| Crystal | Space group | System | Theory | Remark | Result |
|---|---|---|---|---|---|
| tetragonal O4 Si1 Zr1 | I41/amd | H_i–F_O, charge +1, spin 1/2, about C1 symmetry, nucleus: O with 1 Si at 1.61 Å and 2 Zr at 2.20 to 2.23 Å, 2.2 Å from the atom with the most spin | DFT-HSE06 | this charge is never the stable one | isotropic ¹⁷O hyperfine coupling a 2.71 MHz; axial ¹⁷O hyperfine coupling b (A∥ = a + 2b) -2.73 MHz; net spin on the atom (in its Voronoi cell) 0.047 electrons; net p spin on the atom (in its PAW sphere) 0.005 electrons |
| Si vacancy near the interface of Hf0.5Zr0.5O2/SiO2 on Si (001) | - | 1.7 Å into the Si from interface 1, the upper (001) face of Si against SiO2, at a site bonded to 4 Si | DFT-HSE06 | one site in one model; one charge is only metastable; the defect moves or rebonds away from this site; includes a wider rearrangement of the stack; this method missed its lab check | transition level above valence band of Si (+2/0) -0.09 eV; transition level below conduction band of Si (+2/0) 1.22 eV; transition level above valence band of amorphous SiO2 (+2/0) 3.88 eV; transition level below conduction band of amorphous SiO2 (+2/0) 3.59 eV; transition level above valence band of amorphous Hf0.5Zr0.5O2 (+2/0) 3.02 eV; transition level below conduction band of amorphous Hf0.5Zr0.5O2 (+2/0) 2.29 eV |
| H/Si(110) at a coverage of one H on every top-layer Si atom | - | etch step (*Si)(*SiH)SiBr2 + Br2(g) → (*SiH)SiBr3 + *SiBr (Br2 breaking the Si-Si back bond; once the site has reacted with 1 HBr), 1.25 nm² cell | r²SCAN+rVV10 | its k-points omit Γ, so the gap may be too wide | computed gap of the thin slab with its surface states (before the step) 1.99 eV; computed gap of the thin slab with its surface states (with the products adsorbed) 2.09 eV |
| a-In-Zn-O (cation ratio In:Zn = 1:5) | - | O atom (bonded to 2 In and 2 Zn; 3.76 Å from the defect) at interstitial H (charge -1; as a hydroxyl; nearest metals Zn at 2.3 Å, Zn at 2.3 Å, Zn at 2.6 Å, In at 2.6 Å and In at 2.6 Å) | DFT-r2SCAN | not checked against measurements; a learned potential made the glass; metals trap two of the electrons, and in HSE06 such forms are almost never as stable as charge +1; without the cell's charged background, about 0.2 eV higher per unit of positive charge; with the core hole its sign may differ | initial-state O 1s binding-energy shift (relative to its element's mean in the defect-free film) 0.29 eV; initial-state O 1s binding-energy shift (relative to the same atom without the defect) 0.50 eV |
| cubic In2O3 | - | Pd_In, charge 0, spin 1/2, on the In site with 6 O at a mean 2.18 Å, about Ci symmetry, nucleus: In with 6 O at 2.13 to 2.23 Å, 3.32 Å from the atom with the most spin, mean of 2 alike | DFT-HSE06 | rough, as it's sensitive to the k-mesh; the isotropic part lacks core polarization | isotropic ¹¹⁵In hyperfine coupling a -10.1 MHz; axial ¹¹⁵In hyperfine coupling b (A∥ = a + 2b) 0.22 MHz |
| amorphous In-Ga-Zn oxide (In:Ga:Zn = 1:3:6) | - | Ga atom (bonded to 4 O; 2.58 Å from the defect) at an O vacancy (charge +2; the missing O was bonded to 1 Ga and 3 Zn; nearest metals Zn at 1.7 Å, Ga at 2.3 Å, Ga at 2.6 Å, Zn at 2.8 Å and Zn at 2.8 Å) | DFT-r2SCAN | such values missed their lab check; a learned potential made the glass; includes a lasting rearrangement of the glass | quadrupole coupling C_Q of ⁷¹Ga 11.2 MHz; field-gradient asymmetry η 0.62 |
| Sn–O bond cleavage in SnF3-OSn(OH)3 (a cluster model of SnO2) by HF2⁻ in aqueous solution | - | 3 further explicit waters, etchant at 1 mol/L, a path on which the metal first binds the new group | LC-ωPBE-D3(BJ)/SMD//B3LYP-D4 | this method missed its lab check; the change with temperature is unreliable; the metal has fewer neighbors than in many solids, so may react far more easily than its film; the metal may hold too few waters; ωB97M-V's barriers on metals are below measured ones; forms with a further bridge, which can be much lower, were left out | log10 of the Eyring rate per bond in s⁻¹ (80 °C, 1 mol/L of etchant) 0.0 |
| a-In-Ga-O (cation ratio In:Ga = 1:1) | - | O atom (bonded to 1 In and 2 Ga; to 1 In and 3 Ga without the defect; 3.75 Å from the defect) at an O vacancy holding two H (charge +2; as one H on metal and a hydroxyl; the missing O was bonded to 3 In and 1 Ga; nearest metals In at 2.0 Å, In at 2.2 Å, Ga at 2.4 Å, In at 2.8 Å and In at 3.8 Å) | DFT-r2SCAN | such values missed their lab check; a learned potential made the glass | quadrupole coupling C_Q of ¹⁷O 4.49 MHz; field-gradient asymmetry η 0.52 |
| reaction Co(EtCp)2* → Co(cyclo[C(CHCH3)CHCHCHCH])(EtCp)* + H* on Si-terminated CoSi2(111) precovered with 4.7 I per nm² | - | 1.49 nm² cell | rev-vdW-DF2 | this method missed its lab check on clean surfaces' barriers; includes a transfer of charge that depends on the cell, and is probably overstated | activation barrier from the adsorbed reactant 1.11 eV |
| 3C-SiC | - | O_C–B_Si, 3C polytype, charge +1, C3v symmetry | PBEsol at r²SCAN's lattice | - | mean distance from B to 3 C neighbours (for the defect's B) 1.630 Å; mean distance from O to 3 Si neighbours (for the defect's O) 1.855 Å |
| gaseous borane (BH3) | - | B atom (bonded to 3 H), isolated molecule | CCSD(T) with a fixed core hole on r²SCAN+rVV10 geometries | - | core-level B 1s binding-energy shift (relative to B bonded to 3 Cl in gaseous BCl3) -2.22 eV |
| beta-Ga2O3 | C2/m | C on O's site next to a vacancy of O, on the O site with 4 Ga neighbours at a mean 2.01 Å and the O site with 3 Ga neighbours at a mean 1.87 Å, net spin 0 μB at charge +2 and 1 μB at charge +1, in a metastable form at charge +1 | DD-r²SCAN + one-dimensional multiphonon theory with HSE06 coupling | one charge is never the lowest (negative U); one vibration describes it poorly; from an extrapolated curve; other routes probably dominate; near or past the s-wave limit, so it only shows fast capture; such values missed their lab check badly, and real capture can be far faster | direct multiphonon capture cross-section at 300 K (electron capture at charge +2) 3.1e-12 cm² |